MS-B86bl gives a neutral Y vacancy (site 1 of 2) in CaY2HfAs4 in P2/m (32-atom cell, from the pure elements) (remark: doubtful: it includes the strain energy of another functional's geometry) a formation energy E_f of 5.43 eV.
MS-PBEl gives silver replacing palladium (Ag_Pd) in Sr2PdNiAs4 in Pm (1/4 substitution) (remark: doubtful: it includes the strain energy of another functional's geometry) a substitution energy E_sub of 1.27 eV.
DFT-HSE06 gives LiSr4Ta3O12 in Im-3m a heat of formation of -3.03 eV/atom.
r²SCAN+D4 predicts that Fr2Te3 in Cmc21 has a heat of formation of -0.86 eV/atom.
DFT-HSE06 predicts that the (110) surface of YTi2Co3 in P4/mmm (10.5 Å film) (remark: doubtful: it includes the strain energy of another functional's geometry) has a γ_surf of 1.85 J/m².
DFT (LDA) predicts that Pb substituting for K in KTaO3 in Pm-3m (1 in 8) has a theoretical max. energy gap near EF of 2.109 eV and a theoretical energy separation between the highest filled and lowest empty states of 0.000 eV. In the lab, KTaO3 (Pm-3m) shows a band gap of 3.6 eV (n-type).
AM05 predicts that CaHfIr in P4/nmm has an electronic DOS in a window of about ±0.4 eV centered on the Fermi energy of 0.894 states/eV per atom.
DFT-r2SCAN predicts that a neutral vacancy on the arsenic sublattice (V_As) (site 4 of 6) in GaAl6As6Sb in Cm (supercell size: 42 atoms, reference: pure elements) (remark: doubtful) has a formation energy E_f of 3.85 eV.
r²SCAN+rVV10 gives the (110) surface of FeNi2 in I4/mmm (3.5 Å film) an electronic DOS in a window of about ±0.2 eV centered on the Fermi energy of 0.898 states/eV per atom, a spin polarisation near the Fermi level of -64.38 % and a maximum local spin moment of 3.187 Bohr magnetons.
DFT-PBEsol gives Zr substituting for Ba in Ba2SrInO in P4/mmm (1 in 12) an electronic DOS in a window of about ±0.4 eV centered on the Fermi energy of 0.596 states/eV per atom.
DFT-r2SCAN gives the (100) surface of Mg2ScCu in I4/mmm (6.7 Å film) a mean nearest-neighbour (NN) spacing of 2.769 Å, an extent of the slab's atomic coordinates along the surface normal of 4.509 Å and a minimum nearest-neighbour distance of 2.595 Å.
DFT-r2SCAN predicts that the (010) facet of Ti2HfMoC4 in C2/m (d_slab = 4.6 Å) has a mean nearest-neighbour (NN) spacing of 2.082 Å, an extent of the slab's atomic coordinates along the surface normal of 3.266 Å and a minimum nearest-neighbour distance of 2.037 Å.